wurtzite cadmium(II) sulfide, at 6 GPa by DFT-r2SCAN → directionally averaged hole effective mass (harmonic mean) 0.388 m0; vs experimental value: CdS (P63mc) at ambient pressure: hole mass = 0.8 m_e (300 K)
ScNiSb (scandium nickel antimonide) (space group F-43m), on the lattice of LuNiSb by DFT-PBEsol (remark: doubtful: the gap is so narrow that the bands may be inverted) → directionally averaged hole effective mass (harmonic mean) 0.329 m0
rock-salt zinc(II) oxide by DFT (LDA) → directionally averaged hole effective mass (harmonic mean) 0.737 m0, Hill-averaged shear modulus G_H 76.09 GPa, modulus of elasticity (Hill average) 203.6 GPa, single-crystal elastic constant C11 289.0 GPa, single-crystal elastic constant C12 169.1 GPa; vs experimental value: ZnO (hexagonal, P63mc): shear modulus = 45 GPa (polycrystal, 293 K); ZnO (wurtzite, P63mc): hole mass = 0.59 m_e (single value), Young's modulus = 124 GPa (Voigt average from measured single-crystal stiffnesses)
ordered Sc0.5Ga0.5N (space group P3m1), +1% biaxial strain in the (0001) plane by DFT-PBEsol (remark: doubtful) → directionally averaged hole effective mass (harmonic mean) 1.408 m0
zinc-blende AlP (space group F-43m), +2.4% uniaxial strain along [001] by r²SCAN+D4 → directionally averaged hole effective mass (harmonic mean) 0.366 m0, strain energy 3.489 meV/atom, uniaxial stress σ (positive in tension) 2.369 GPa
InAlPAs (space group Pmm2), -0.5% biaxial strain in the (001) plane by PBEsol+D3(BJ) → directionally averaged hole effective mass (harmonic mean) 0.175 m0
vacancy-ordered double perovskite cesium hexachlorostannate(IV) (space group Fm-3m), at 3 GPa by GLLB-SC (remark: doubtful) → directionally averaged hole effective mass (harmonic mean) 1.397 m0
disodium telluride (space group Fm-3m) by DFT-PBEsol → directionally averaged hole effective mass (harmonic mean) 0.622 m0
CdPbSe2 (cadmium lead selenide) (space group P-4m2) by r²SCAN+SOC → directionally averaged hole effective mass (harmonic mean) 0.644 m0
BaO (space group Fm-3m), on the lattice of SrO by DFT-PBE → directionally averaged hole effective mass (harmonic mean) 0.784 m0
InGa2AlAs4 (indium gallium aluminum arsenide) (space group P-4m2), on the lattice of InGa2AlP4 by PBE+D3 → directionally averaged hole effective mass (harmonic mean) 0.153 m0
antifluorite rubidium sulphide, +1.5% uniaxial strain along [001] by PW91 (remark: doubtful) → directionally averaged hole effective mass (harmonic mean) 2.734 m0